First-principles data

formula & symmetry & case & functional & remark & result & experimental value \\
\hline
Y2SiMoO8 & C2 & - & r2SCAN & - & cell length a 7.117 Å; unit-cell edge length b 11.00 Å; cell parameter along the c axis 5.033 Å & - \\
AgTeI & C2/m & (010) surface, 4.2 Å film & HISS+SOC & - & CBM depth below vacuum 5.01 eV & - \\
monoclinic CuSO$_4$ & P2$_1$/m, #11 & - & HISS & not the ground state & directional harmonic mean hole mass ⟨1/m$_h$*⟩⁻¹ 2.033 m₀; highest spin magnetic moment among all atomic sites 0.791 Bohr magnetons & CuSO4 (CuSO4 type, Pnma): ordered moment 0.8 μB (for Cu, neutron diffraction) \\
tetragonal Ba$_4$SbBiO & I4mm, #107 & (100)-oriented surface, slab thickness = 5.2 Å & PBEsol & - & ionisation energy 2.29 eV & - \\
rhombohedral Au$_2$GeSb & R$\bar{3}$m, #166 & neutral Sb vacancy, supercell of 28 atoms & r2SCAN & doubtful: the cell's symmetry or starting geometry may have kept it from a lower structure & mean outward displacement of first-shell atoms from the defect site -0.722 Å; greatest distance moved by any host atom 0.740 Å & - \\
Hf4Ir4Co4Zn3In & P-43m & - & PET-OMat-S (machine-learned potential) & - & bulk modulus B$_0$ 182 GPa & - \\
SrPb2O2Cl2 & C2/m & neutral Pb-on-Sr antisite, 28-atom cell, from the pure elements & MACE-MPA-0 (machine-learned potential) & doubtful: it includes the strain energy of another functional's geometry & E$_{form}$ 3.86 eV & - \\
cubic TaH$_2$ & Fm$\bar{3}$m, #225 & - & PBEsol & - & mean density of states in a window of roughly ±0.2 eV centred on E$_F$ 0.357 states/eV per atom; average Fermi velocity 5.536 10⁵ m/s & - \\
trigonal Sn$_6$PdBa$_2$ & P$\bar{3}$m1, #164 & (10$\bar{1}$0)-oriented surface, slab thickness = 5.9 Å & PBEsol & - & work function 3.18 eV & - \\
monoclinic Ge$_4$S$_2$SeTe & P2$_1$/m, #11 & (010)-oriented surface, slab thickness = 3.9 Å & HSE06 & - & CBM depth below vacuum 3.79 eV & - \\
tetragonal Zr$_3$HfN$_4$ & P4/mmm, #123 & (110)-oriented surface, slab thickness = 4.5 Å & r2SCAN & - & mean nearest-neighbour (NN) spacing 2.194 Å; separation of the film's two opposite outermost atomic planes 2.626 Å; shortest nearest-neighbor distance 2.109 Å & - \\
tetragonal AlPt$_5$Mg$_4$ & P4/mmm, #123 & (110)-oriented surface, slab thickness = 8.3 Å & LDA & - & work function 4.20 eV & - \\
tetragonal Rh$_{14}$FeV & P4/mmm, #123 & neutral antisite Fe on the Rh sublattice (site 2 of 5), relative to the pure elements, supercell of 32 atoms & r2SCAN & - & E$_{form}$ -0.62 eV & - \\
cubic AlNiCoNb & F$\bar{4}$3m, #216 & - & HSE06 & - & computed electronic band gap 0.00 eV & - \\
orthorhombic PtBa$_2$Si & Amm2, #38 & Ge substitutional on Si, 1 of 8 replaced & PET-OMat-S (machine-learned potential) & - & substitution energy -0.15 eV & - \\
YSiO & R-3m & - & r2SCAN & - & directional harmonic mean hole mass ⟨1/m$_h$*⟩⁻¹ 0.786 m₀ & - \\